{"formula": "TiZrPbSnO6", "sg": "Pmm2", "xc": "HSE06", "remark": "doubtful: it includes the strain energy of another functional's geometry", "mixing enthalpy with respect to P4mm Pb2ZrTiO6 and P4mm Sn2ZrTiO6 [meV atom⁻¹]": -1.423}